Calculated properties

At the optB86b-vdW on r2SCAN geometries level, beryllium replacing boron in ZrB$_{2}$ (P6/mmm, no. 191) (element-rich limits at μ$_{i}$ = μ$_{i}$(pure element) or where a vacancy formation energy reaches zero, other compounds neglected) (remark: not checked against measurements; may not be converged with the cell's size) shows a Be impurity formation energy in the Zr-rich limit, referenced to bulk Be of -0.69 eV and a Be impurity formation energy in the B-rich limit, referenced to bulk Be of 0.89 eV.
At the RPBE on rescaled r2SCAN geometries level, Cl trapped at a vacancy of B in HfB$_{2}$ (P6/mmm, no. 191) (Cl coordinated by 1 B, vacancy formation energy included, Cl from HCl releasing H$_{2}$, removed B referenced to elemental B) (remark: not checked against measurements) shows a solution energy without ZPE correction of 9.95 eV and an impurity solution energy after r2SCAN zero-point correction of 9.97 eV.
According to PBEsol on rescaled r2SCAN geometries, Br trapped at a vacancy of Si in RuSi (Pm-3m) (Br next to 8 Ru and 6 Si, including the vacancy's formation, Br taken from Br2 gas, removed Si referred to the pure element) (remark: not checked against measurements) has a solution energy without ZPE correction of 4.72 eV and an impurity solution energy after r2SCAN zero-point correction of 4.74 eV.
At the PBEsol on rescaled r2SCAN geometries level, S trapped at a vacancy in Ti (P63/mmc) (S next to 10 Ti, including the vacancy's formation, S taken from H2S with release of H2) (remark: not checked against measurements) shows a solution energy without ZPE correction of -1.26 eV and an impurity solution energy after r2SCAN zero-point correction of -1.36 eV.
At the RPBE on r2SCAN geometries level, an extra In atom in amorphous Cu50Ta50 (relaxed from the largest voids, mean over sites) (remark: not checked against measurements; a learned potential made the glass) shows a solution energy with respect to elemental bulk In of 1.00 eV and an insertion energy at the transition state of the easiest hop, with respect to bulk In of 2.00 eV.
According to optB86b-vdW on r2SCAN geometries, rhodium replacing nitrogen in Nb$_{2}$N (P$\bar{3}$1m, no. 162) (most stable of the symmetry-inequivalent sites, chemical-potential limits from the pure elements or the onset of spontaneous vacancies, other compounds neglected) (remark: not checked against measurements) has a Rh impurity formation energy in the Nb-rich limit, referenced to bulk Rh of 3.48 eV and a Rh impurity formation energy in the N-rich limit, referenced to bulk Rh of 6.63 eV.
According to r2SCAN on r2SCAN+rVV10 geometries, one H2 molecule in a-GeO$_{2}$ (most stable location in one simulation box, center-to-nearest-atom distance in undisturbed glass: 2.91 Å, shortest contact: H···O 2.69 Å) (remark: not checked against measurements; a learned potential made the glass) has a ΔE$_{sol}$ (free gas → dissolved state, negative if exothermic) of -0.03 eV.
According to optB86b-vdW on r2SCAN geometries, Al on Mo's site in Mo3Si (Pm-3n) (rich limits set by the pure elements or spontaneous vacancies, ignoring other compounds) (remark: not checked against measurements) has an Al impurity formation energy in the Mo-rich limit, referenced to bulk Al of 0.95 eV and an Al impurity formation energy in the Si-rich limit, referenced to bulk Al of 0.54 eV.
At the PBEsol on rescaled r2SCAN geometries level, B trapped at a vacancy in Nb (Im-3m) (B next to 11 Nb, including the vacancy's formation, B taken from B2H6 with release of H2) (remark: not checked against measurements) shows a solution energy without ZPE correction of 1.46 eV and an impurity solution energy after r2SCAN zero-point correction of 1.06 eV.
According to PBEsol on rescaled r2SCAN geometries, phosphorus at an interstitial site in Pt (Fm$\bar{3}$m, no. 225) (P absorbed from P2 gas into its preferred site, coordinated to 6 Pt) (remark: not checked against measurements; run without spin, though r2SCAN would give the crystal moments) has a solution energy without ZPE correction of -0.27 eV and an impurity solution energy after r2SCAN zero-point correction of -0.22 eV.
According to HSE06 on r2SCAN geometries, Na_i in amorphous HfSiO$_{4}$ (q = +1, midgap Fermi level, mean over the most stable site in each supercell) (remark: not checked against measurements; a learned potential made the glass; the glass settled further in some cells) has a solution energy relative to an isolated Na atom of -3.79 eV.
At the r2SCAN+rVV10 on r2SCAN geometries level, an extra manganese atom in CH$_{2}$-bridged organosilicate glass (SiCOH) with a CH$_{2}$ bridge fraction of 0.25 (in the 0 charge state, mean over the most stable site of each cell) (remark: not checked against measurements; the glass is a bond-switching model) shows a solution energy with respect to elemental bulk Mn of 1.94 eV and a solution energy relative to an isolated Mn atom of -1.52 eV.
At the optB86b-vdW on r2SCAN geometries level, Rh on C's site in NbC (Fm-3m) (rich limits set by the pure elements or spontaneous vacancies, ignoring other compounds) (remark: not checked against measurements) shows a Rh impurity formation energy in the Nb-rich limit, referenced to bulk Rh of 3.27 eV and a Rh impurity formation energy in the C-rich limit, referenced to bulk Rh of 3.39 eV.
At the PBEsol on r2SCAN geometries level, Ir_i in amorphous Y$_{2}$Si$_{2}$O$_{7}$ (q = -1, midgap Fermi level, mean over the most stable site in each supercell) (remark: not checked against measurements; a learned potential made the glass; the glass settled further in some cells) shows a solution energy with respect to elemental bulk Ir of 4.58 eV and a solution energy relative to an isolated Ir atom of -3.80 eV.
According to r2SCAN meta-GGA, niobium replacing gold in Al$_{2}$Au (Fm$\bar{3}$m, no. 225) (element-rich limits at μ$_{i}$ = μ$_{i}$(pure element) or where a vacancy formation energy reaches zero, other compounds neglected) (remark: not checked against measurements) has a Nb impurity formation energy in the Au-rich limit, referenced to bulk Nb of 3.94 eV and a Nb impurity formation energy in the Al-rich limit, referenced to bulk Nb of 2.48 eV.
At the RPBE on r2SCAN geometries level, vanadium interstitial in amorphous Ru$_{72}$B$_{28}$ (starting positions at the largest voids, after relaxation, mean over sites) (remark: not checked against measurements; a learned potential made the glass) shows a solution energy with respect to elemental bulk V of -0.50 eV and an insertion energy at the transition state of the easiest hop, with respect to bulk V of 1.07 eV.